Computed values

aqueous cleavage of the Si-O bond of SiH2(OH)-OSiH3 (a cluster model of hydrogen silsesquioxane) by acid hydrolysis with H3O⁺, explicit solvation by 3 further H2O, 1 mol dm⁻³ etchant, by an associative mechanism
functional: DLPNO-CCSD(T)/CBS//B3LYP-D4 plus ωB97M-V/SMD solvation
remark: this method missed its lab check; probably too high, as the hydronium must stay beside the bond
maximum Gibbs energy rise from the reactants or any minimum to a later transition state at 25 °C: 84.0 kJ/mol
log10 k (Eyring, per bond, k in s⁻¹, 25 °C, 1 M etchant): -1.9

the aqueous cleavage of the Si-N bond of Si(NH2)2(OH)-NHSiH3 (a cluster model of silicon nitride) by HF2⁻, 3 further explicit waters, etchant at 1 mol/L, an alternative to the lowest path found, associative path
functional: LC-ωPBE-D3(BJ)/SMD//B3LYP-D4
remark: this method missed its lab check; ωB97M-V's Si-N barriers are far below those from measured etch rates
maximum Gibbs energy rise from the reactants or any minimum to a later transition state at 25 °C: 83.1 kJ/mol

aqueous reaction SiH(SiH3)2-OH + HF (Si–O cleavage, silicon cluster model), explicit solvation by 3 further H2O, 1 mol dm⁻³ etchant, by an associative mechanism
functional: DLPNO-CCSD(T)/CBS//B3LYP-D4 plus ωB97M-V/SMD solvation
remark: this method missed its lab check
maximum Gibbs energy rise from the reactants or any minimum to a later transition state at 25 °C: 74.7 kJ/mol
log10 k (Eyring, per bond, k in s⁻¹, 25 °C, 1 M etchant): -0.3

aqueous reaction of water with Si(NH2)3-N(SiH3)2 (a model cluster for silicon nitride) that breaks the Si–N bond with the help of H2PO4⁻, explicit solvation by 3 further H2O, 1 mol dm⁻³ etchant, by an associative mechanism
functional: LC-ωPBE-D3(BJ)/SMD//B3LYP-D4
remark: this method missed its lab check; probably overstates the barrier, as another protonated group would leave first; a lower path may exist; ωB97M-V's Si-N barriers are far below those from measured etch rates
Gibbs energy of activation at 25 °C taken as the largest increase from the reactants or any preceding minimum on or off the reaction path: 132.4 kJ/mol
log10 k (Eyring, per bond, k in s⁻¹, 25 °C, 1 M etchant): -10.4

aqueous-phase Si–N bond breaking by HF in silicon nitride modeled by the Si(NH2)F2-N(SiH3)2 cluster, plus 3 explicit H2O, etchant conc. 1 M, proceeding associatively on a path other than the lowest found
functional: ωB97M-V/SMD//B3LYP-D4
remark: this method missed its lab check; ωB97M-V's Si-N barriers are far below those from measured etch rates
maximum Gibbs energy rise from the reactants or any minimum to a later transition state at 25 °C: 38.1 kJ/mol

the aqueous cleavage of the Si-N bond of Si(NH2)3-NH2 (a cluster model of silicon nitride) by H2PO4⁻, 3 further explicit waters, etchant at 1 mol/L, associative path
functional: LC-ωPBE-D3(BJ)/SMD//B3LYP-D4
remark: this method missed its lab check; ωB97M-V's Si-N barriers are far below those from measured etch rates
maximum Gibbs energy rise from the reactants or any minimum to a later transition state at 25 °C: 25.8 kJ/mol
log10 k (Eyring, per bond, k in s⁻¹, 25 °C, 1 M etchant): 8.3

aqueous-phase Si–N bond breaking by H3PO4 in silicon nitride modeled by the Si(NH2)2(OH)-NHSiH3 cluster, explicit solvation by 3 further H2O, 1 mol dm⁻³ etchant, by an associative mechanism
functional: LC-ωPBE-D3(BJ)/SMD//B3LYP-D4
remark: this method missed its lab check; probably overstates the barrier, as another protonated group would leave first; ωB97M-V's Si-N barriers are far below those from measured etch rates
Gibbs energy of activation at 25 °C taken as the largest increase from the reactants or any preceding minimum on or off the reaction path: 52.3 kJ/mol
log10 k (Eyring, per bond, k in s⁻¹, 25 °C, 1 M etchant): 3.6

aqueous-phase scission of the Si-C linkage by HF in the Si(OH)F2-CH3 cluster representing a low-κ SiCOH dielectric, plus 3 explicit H2O, etchant conc. 1 M, proceeding associatively on a path other than the lowest found
functional: ωB97M-V/SMD//B3LYP-D4
remark: this method missed its lab check
maximum Gibbs energy rise from the reactants or any minimum to a later transition state at 25 °C: 147.8 kJ/mol

aq. H2O2 oxidation of SiH2(OH)-Ge(SiH3)3 (Si-Ge bond, SiGe cluster model), 3 additional explicit water molecules, 1 M etchant, stepwise oxidation
functional: LC-ωPBE-D3(BJ)/SMD//B3LYP-D4
remark: this method missed its lab check; ωB97M-V's barriers for Ge and SiGe are far above those from measured etch rates
maximum Gibbs energy rise from the reactants or any minimum to a later transition state at 25 °C: 117.1 kJ/mol
log10 k (Eyring, per bond, k in s⁻¹, 25 °C, 1 M etchant): -7.7

the aqueous oxidation of the Ge-Si bond of GeH(OH)2-SiH3 (a cluster model of SiGe) by H2O2, 3 further explicit waters, etchant at 1 mol/L, multistep oxidation
functional: LC-ωPBE-D3(BJ)/SMD//B3LYP-D4
remark: this method missed its lab check; ωB97M-V's barriers for Ge and SiGe are far above those from measured etch rates
maximum Gibbs energy rise from the reactants or any minimum to a later transition state at 25 °C: 118.9 kJ/mol
log10 k (Eyring, per bond, k in s⁻¹, 25 °C, 1 M etchant): -8.0

the aqueous cleavage of the Si-O bond of Si(NH2)2(OH)-OSiH3 (a cluster model of silicon oxynitride) by H3PO4, 3 further explicit waters, etchant at 1 mol/L, an alternative to the lowest path found, associative path
functional: r²SCAN-D4/SMD//B3LYP-D4
remark: this method missed its lab check
maximum Gibbs energy rise from the reactants or any minimum to a later transition state at 25 °C: 80.4 kJ/mol

cleavage of the Si–N bond of Si(OH)2-NH in cyclic Si(OH)2NH(SiH2NH), a cluster model for silicon nitride, by aqueous HF2⁻, 3 extra explicit H2O, [etchant] = 1 M, direct, adduct-free alternative to the lowest pathway found
functional: ωB97M-V/C-PCM//B3LYP-D4
remark: this method missed its lab check; ωB97M-V's Si-N barriers are far below those from measured etch rates
maximum Gibbs energy rise from the reactants or any minimum to a later transition state at 25 °C: 55.2 kJ/mol